Calculated properties

PBE0-D3(BJ)//ωB97X-D3(BJ) gives gaseous Sc(vinyl)3 (name: trivinylscandium) (remark: not checked against measurements) a vertical ionization potential of 8.69 eV, an IP_ad (cation rearranges during geometry optimization) of 5.04 eV, an adiabatic electron affinity EA_ad (anion undergoes rearrangement) of 0.32 eV and a vertical photodetachment energy of the anion in its rearranged form of 0.85 eV.

PBE0-D3(BJ)//ωB97X-D3(BJ) gives the Si(CH3)3(N(CH3)2) + SiH3CH3 product channel of the gas-phase Si(CH3)4 + SiH3N(CH3)2 reaction (remark: not checked against measurements) a ΔH‡(298 K) relative to separated reactants on the singlet surface of 205.9 kJ/mol.

r²SCAN+rVV10 predicts that one HF molecule on free-standing graphene with a trivacancy (dissociated and chemisorbed) (remark: bonds of the sheet break open; one such state, which may not be the lowest) has a centre-of-mass distance to the sheet's mid-plane of 0.71 Å, an in-plane c.m. offset from the middle of the defect of 0.33 Å, a Bader charge of the molecule's atoms together of -0.55 e, a shortest contact distance d_min from H in the molecule to C in the sheet of 1.08 Å, a shortest contact distance d_min from F in the molecule to C in the sheet of 1.35 Å and a F-H distance between the molecule's formerly bonded atoms of 2.074 Å.

r²SCAN+rVV10 gives the band of the C-H stretch of CH bonded to two C and two Mo (the higher in wavenumber of 2 such; one mode per cell) at the reacting site after the step aniline → NHPh* + H* (aniline dissociates at a bond to H) on clean Mo(110) surface (1.1 nm² cell) (remark: the product may have lower forms) a mean bond length ⟨r⟩ of the stretching bonds of 1.087 Å and a Cartesian force constant of the bonded pair projected onto the bond axis of 31.8 eV/Å².

HSE06 on r²SCAN geometries gives an O atom (bonded to 2 In, 1 Ga and 1 Zn; to 1 In, 1 Ga and 1 Zn without the defect; 3.32 Å from the defect) at an O vacancy with one H 3.6 Å away (charge -1; as H on metal; the missing O was bonded to 2 In and 1 Zn; the metals nearest to the vacant site are Zn at 1.4 Å, Ga at 1.5 Å, In at 2.4 Å, Zn at 2.9 Å and Zn at 3.5 Å) in a-InGaZnO4 (cooling rate 3 K/ps) (remark: such values missed their lab check; a learned potential made the glass; metals trap two of the electrons, and in HSE06 such forms are almost never as stable as charge +1; the sign means little, as η is near 1) a ¹⁷O C_Q of 2.33 MHz.

HSE gives Ga_Zr in monoclinic ZrO2 (charge +1, spin 1, about C1 symmetry, nucleus: O with 3 Zr at 2.08 to 2.18 Å and 1 O at 2.32 Å, 5.13 Å from the atom with the most spin) (remark: a lower, rearranged state exists) a smallest-magnitude principal value of the ¹⁷O hyperfine tensor of -0.33 MHz, a principal component of A(¹⁷O) with the second-largest magnitude of -0.76 MHz, a ¹⁷O principal hyperfine coupling constant (largest in magnitude) of -60.2 MHz and a core contribution to the ¹⁷O Fermi contact term of 17.0 MHz.

RPBE//rev-vdW-DF2 gives the reaction Ru(CH2C(CH)CH2)* → Ru* + CH2C(CH)CH2* on Al/Ru-terminated RuAl(110) (remark: this method puts whole depositions too far uphill) a ΔE_rxn (species adsorbed separately) of 0.63 eV.

GGA-PBEsol gives the band of the Si-C stretch of C bonded to two C and Si (mixed with the C-C stretch of CH bonded to two C; bend of CH bonded to two C; one mode per cell) at the reacting site after the step O-H* + SiPh(OMe)3 → O-SiPh(OMe)2* + MeOH on a-SiO2 surface at a coverage of 4.1 OH/nm² (1.5 nm² cell) (remark: such values missed their lab check in r2SCAN+rVV10; one small patch, and a learned potential made the glass; the product may have lower forms) a vibrational frequency in the harmonic approximation of 1122 cm-1.